First-principles data

Compound & Symmetry & System & expt. & Theory & Remark & Result \\
\hline
MoAl5 & R-3c & Au substituting for Mo, 1 in 8 & - & PBEsol & - & substitutional energy 1.90 eV \\
AgGaMg₂Se₄ & I-42m & - & - & PBEsol & without LO-TO splitting & ω_max(Γ) 281 cm-1 \\
In6HgTe4 & P-1 & (110) surface, 8.1 Å film & - & r2SCAN+SOC & doubtful: it includes the strain energy of another functional's geometry & γ_surf 0.12 J/m² \\
FeIr₃ & P4/mmm & Sb_Ir center (site 2 of 2), 1 in every 24 substituted & - & HSE06 & doubtful & net spin magnetization integrated over the cell 1.989 Bohr magnetons \\
C₂Ge₅Si₆Sn & R3m & - & - & HSE06 & - & average DOS within approximately ±0.4 eV of the Fermi level 0.032 states/eV per atom \\
Na2LaBiTe4 & P2/m & neutral Na vacancy (site 2 of 2), 32-atom cell, from the pure elements & - & r2SCAN+D4 & - & defect formation enthalpy ΔH_f 3.22 eV \\
Tl2Se5 & C2/m & (010) surface, 12.3 Å film & - & PET-OMat-S (machine-learned potential) & - & γ_surf 0.08 J/m² \\
Ru5Pt4 & I4/mmm & (001) surface, 7.6 Å film & - & mBEEF & doubtful & average DOS within approximately ±0.2 eV of the Fermi level 1.105 states/eV per atom \\
enargite-type copper selenophosphate & - & Pb_Cu center (site 1 of 2), 1 in every 12 substituted & - & BEEF-vdW & doubtful: it includes the strain energy of another functional's geometry & substitutional energy 0.45 eV \\
As₄Hf₂Ni₂Pd₂V & Pm & In_Pd center (10-fold site), 1 in every 6 substituted & - & vdW-DF2 & - & average DOS within approximately ±0.4 eV of the Fermi level 0.492 states/eV per atom; spin polarisation in the vicinity of the Fermi level 21.85 %; net spin magnetization integrated over the cell 4.339 Bohr magnetons; max. atomic spin moment m_s 1.522 Bohr magnetons \\
PtTa₄ & I4/m & Pd_Pt center, 1 in every 5 substituted & - & r2SCAN+rVV10 & - & substitutional energy 1.01 eV \\
Ti2WCu & P4/mmm & - & - & EAM (force field) & doubtful: it relaxed to a cell whose proportions differ from the given one's by over 8% & polycrystalline shear modulus in the Voigt-Reuss-Hill approximation 65.68 GPa; aggregate Young's modulus Y (VRH) 173.2 GPa; elastic stiffness c11 220.4 GPa; elastic stiffness c12 128.0 GPa; elastic stiffness c13 134.2 GPa; elastic stiffness c33 199.3 GPa \\
CdF₄Ni & - & (010)-oriented slab, t_film ≈ 10 Å, surface ∥ parent {110}_tet & - & PBEsol & - & max. atomic spin moment m_s 1.671 Bohr magnetons \\
Co₂Ni₃Pt₅ & C2/m & (100) face, 8.1-Å-thick slab & - & r²SCAN & - & average DOS within approximately ±0.2 eV of the Fermi level 0.786 states/eV per atom; spin polarisation in the vicinity of the Fermi level -55.66 %; max. atomic spin moment m_s 2.265 Bohr magnetons \\
Cd₂MgSSe₂ & Imm2 & - & - & PET-MAD-S 1.6 (machine-learned potential) & - & polycrystalline shear modulus in the Voigt-Reuss-Hill approximation 16.80 GPa; aggregate Young's modulus Y (VRH) 45.46 GPa; Hill-averaged Poisson ratio 0.353; speed of sound (longitudinal, polycrystalline) 4.030 km s⁻¹; transverse wave speed c_T in a polycrystalline solid 1.919 km s⁻¹; θ_D from elastic constants 215.1 K \\
BaPt₂Zn₄ & P4₂/mnm & (100) face, 11.8-Å-thick slab & - & LDA & doubtful: it includes the strain energy of another functional's geometry & γ_surf 1.74 J/m² \\
InPd₂Sr & P6₃/mmc & (10-10) face, 7.9-Å-thick slab & - & GAM & doubtful & average DOS within approximately ±0.2 eV of the Fermi level 0.524 states/eV per atom \\
Au₂Cu & I4/mmm & (001) face, 11.4-Å-thick slab & - & r2SCAN+rVV10 & - & calculated bandgap 0.00 eV \\
tetragonal bismuthyl bromide & P4/nmm & 2D slab, 3-layer & BiOBr (P4/nmm): ionisation energy 5.94 eV (as-prepared powder, UPS) & rev-vdW-DF2 & - & ionization energy 7.30 eV \\
TiMoAl4 & Imma & (110) surface, 8.2 Å film & - & PBEsol+DMFT & - & max. long-lived d moment (PM state) 0.554 Bohr magnetons; maximum equal-time d-shell moment 1.838 Bohr magnetons; mass enhancement m*/m 1.237 \\
MoNb₂Se₆ & P-1 & Nb_Mo[0] center, 36-site supercell & - & rVV10 & - & average DOS within approximately ±0.4 eV of the Fermi level 0.407 states/eV per atom \\
C₃Cr₂Hf₂ & R3m & Sc_Hf center (3-fold site), 12.5% Sc doping & - & TM & doubtful & average DOS within approximately ±0.4 eV of the Fermi level 0.483 states/eV per atom; net spin magnetization integrated over the cell 0.080 Bohr magnetons; max. atomic spin moment m_s 1.489 Bohr magnetons \\
LuO₂ & C2/m & - & - & PBEsol & - & calculated bandgap 3.67 eV \\
CdCu₂S₄Si & I-42m & (100) face, 10.8-Å-thick slab & - & r²SCAN & - & γ_surf 0.90 J/m² \\
HfO₆SnSr₂ & I4/m & - & - & r²SCAN & - & average electron effective mass 0.39 m_e \\
MgZn2-type Re₂Sc & - & - & - & HSE06 & - & average DOS within approximately ±0.4 eV of the Fermi level 0.494 states/eV per atom \\
Cu10Sn3 & P63/m & As substituting for Sn, 1 in 6 & - & rev-vdW-DF2 & - & average DOS within approximately ±0.4 eV of the Fermi level 0.247 states/eV per atom \\
K2B2S7 & P-1 & Sr substituting for K, 1 in 8 & - & HSE06 & - & unit-cell parameter a 6.829 angstrom; length of lattice vector b 8.189 angstrom; unit-cell edge length c 10.59 angstrom; ⟨d⟩ from the doped site to its 10 NNs 3.308 angstrom; ΔV_atom/V_atom -1.409 % \\
K3TaNb2O9 & Pm & neutral O vacancy (site 7 of 9), 30-atom cell, from the pure elements & - & PBEsol & doubtful & defect formation enthalpy ΔH_f 5.13 eV \\
L12 AgPt₃ & - & (311) face, 7.1-Å-thick slab & - & PET-OMat-S (machine-learned potential) & - & γ_surf 1.61 J/m² \\
IrMnPt₂ & P4/mmm & Mn_Ir[0] center, 32-site supercell & - & OFR2 & - & average DOS within approximately ±0.4 eV of the Fermi level 0.835 states/eV per atom; spin polarisation in the vicinity of the Fermi level 3.04 %; max. atomic spin moment m_s 3.783 Bohr magnetons \\
Hf₅Rh₄Ru & - & (110)-oriented slab, approximately 9 Å thick & - & HISS & - & average DOS within approximately ±0.2 eV of the Fermi level 0.338 states/eV per atom \\